Simulation summary

We ran r²SCAN + one-dimensional multiphonon theory with HSE06 coupling on a vacant carbon site next to a germanium substitutional on silicon in 4H-silicon carbide (Si_h–C_k site pair, total magnetization 1 μ_B (q = -1) and 0 μ_B (q = -2)) (remark: depends on where the coupling is taken; such values missed their lab check badly, and real capture can be far faster) and found that its direct multiphonon electron capture cross-section at 300 K, charge state -1 is 5.6e-20 cm².
We ran rev-vdW-DF2//r²SCAN+rVV10 on the etch step COF2(g) → COF (on 1 O and 1 Ti) + F (on 1 Ti) (COF2 breaking its C-F bond) on bare TiO2 anatase (001) (surface area of 1.28 nm² per cell) (remark: not checked against measurements; a barrierless path may exist; a higher saddle may lie on the way; the path starts from an adduct; the saddle covers only a later part of the step; the saddle covers only part of the step; the surface is metastable, as it has a lower form) and found that its reverse barrier is 0.98 eV.
We ran rev-vdW-DF2 on the band of the rock of CH3 bonded to Sn (the lower in wavenumber of 2 such; 2 modes per cell) at the reacting site after the step O-SnMe3* + H2O → O-SnMe2(OH)* + CH4 (earlier: SnMe4 binds at O-H and loses Me as CH4) on amorphous InGaZnO4 surface model (OH coverage = 6.9 nm⁻²) (in-plane cell area of 1.2 nm²) (remark: such values missed their lab check in r2SCAN+rVV10; one small patch, and a learned potential made the glass; the product may have lower forms) and found that its intensity-weighted band center in the harmonic approximation is 727 cm⁻¹.
We ran r²SCAN ΔSCF on a Ga atom (with a share of the trapped electrons; neighbours O at 1.90, 1.92 and 1.93 Å; nearest metal Ga at 2.42 Å; 1.61 Å from the defect) at an O vacancy with one H 3.6 Å away (charge -1; as H on metal; the missing O was bonded to 2 Ga and 1 Zn; the metals nearest to the vacant site are Ga at 1.5 Å, Ga at 1.6 Å, Zn at 2.1 Å, Ga at 3.2 Å and Ga at 3.2 Å) in amorphous Ga-Zn oxide (Ga:Zn = 2:1) (remark: not checked against measurements; a learned potential made the glass; metals trap two of the electrons; includes a lasting rearrangement of the glass; without the cell's charged background, about 0.2 eV higher per unit of positive charge) and found that its Ga 2p XPS binding energy shift vs. the mean over Ga atoms in the defect-free film is -0.53 eV.
When the reaction N-H* + N-ZnEt* → (N)2Zn* + C2H6 (later ligand exchange; following N-H* + ZnEt2 → N-ZnEt* + C2H6; the grafted Zn is bonded to one N and one NH2 of the surface) on (0001) face of β-Si3N4 bearing 6.0 NH2 and 6.0 NH per 100 Å² (in-plane supercell area of 1.50 nm²) is calculated with HSE06-D3(BJ)//r²SCAN+rVV10 (remark: r2SCAN+rVV10 missed its lab check on barriers; a lower path may exist; may be largely strain), the reaction barrier is 1.83 eV and the reverse activation barrier Ea,r with respect to the adsorbed products is 1.25 eV.
We ran r²SCAN+rVV10 on a surface Ta atom (bonded to 14 Ta, and to N of the adsorbate; 2.2 Å below the adsorbate-free surface's top heavy atom) beside reacted NF3 (split into N (on Ta) and 3 × F (on Ta)) on adsorbate-free Ta(110) (at a coverage of 0.81/nm²) (remark: other products may be lower) and found that its d_min(Ta–Ta) is 2.84 Å, its upper end of the Ta–Ta bond-length range is 3.36 Å and its substrate–adsorbate bond distance d(Ta–N) is 2.34 Å.
We ran rev-vdW-DF2 on OH on the (211) surface of rhodium precovered with 2.8 CH2CHCH2 species per nm² (in-plane cell area 1.07 nm²) and found that its net charge of the adsorbed species by Bader analysis is -0.47 e, its work-function difference between the surface with and without the adsorbate is 0.08 eV and its ω_max of the adsorbate (harmonic) is 3576 cm⁻¹.
When gaseous ZnCl(StBu) (name: (tert-butanethiolato)chlorozinc) is calculated with G0W0@ωB97X-D3(BJ)//ωB97X-D3(BJ), the binding energy of occupied level 1 counted down from the HOMO, degenerate levels counted once is 9.1 eV.
When a mercury substitutional on aluminum in α-aluminum oxide (charge +2, spin 1/2, about C1 symmetry, nucleus: Hg with 6 O at 2.00 to 2.18 Å, part of the defect, 2.18 Å from the atom with the most spin) is calculated with PBEsol on HSE06 geometries (remark: the isotropic part lacks core polarization), the A_iso(¹⁹⁹Hg) is -488 MHz and the anisotropic ¹⁹⁹Hg hyperfine constant b (A∥ = a + 2b) is 105 MHz.
When interstitial H in amorphous In-Ga-Zn oxide (In:Ga:Zn = 1:1:4) (156-atom sample no. 5) is calculated with HSE06 + transition-state theory with r²SCAN prefactors (remark: a learned potential made the glass; the activation energy is too high, to judge by measurements), the defect diffusivity at 100 °C in charge state +1, as log10(D in cm²/s) is -17.8, the defect diffusivity at 200 °C in charge state +1, as log10(D in cm²/s) is -14.1, the defect diffusivity at 300 °C in charge state +1, as log10(D in cm²/s) is -11.7 and the defect diffusivity at 400 °C in charge state +1, as log10(D in cm²/s) is -10.1.
When a shorted capacitor of polar (Pca21) ZrO2 (111) between Ru(0001) electrodes (6 cation planes thick, hcp Ru strained to fit the film, abrupt single-domain model, polarization counted from cubic fluorite, with 1/2 O removed and 1/2 N added for each outermost cation at its top interface, polarized away from the top interface) is calculated with PBEsol with a finer k-mesh on r²SCAN+rVV10 geometries (remark: the same calculation in HSE06 missed its lab check), the conduction-band offset from the electrode Fermi level (P away from the interface) is 1.32 eV, the electron barrier height for polarization directed toward the interface is 1.58 eV, the Schottky barrier for holes ΦBp (P away from the contact) is 2.49 eV and the Schottky barrier for holes ΦBp (P toward the contact) is 2.24 eV.
We ran r2SCAN on a single layer of SnS-type SnSiSeTe with Si and Se in the upper sublayer and Sn and Te in the lower sublayer (fixed-lattice homogeneous switching) (remark: not checked against measurements; the gap closes away from the polar form, so it's sensitive to the k-mesh) and found that its polarization switching barrier is 819.70 meV per 4-atom cell.